(110)-oriented Cu4Pt5W surface (P4/mmm), 5.9 Å film
functional: r²SCAN
surface energy: 2.21 J/m²

(001)-oriented Ni7Co4Fe surface (P-1), 6.0 Å film
functional: SevenNet-0 (machine-learned potential)
surface energy: 1.76 J/m²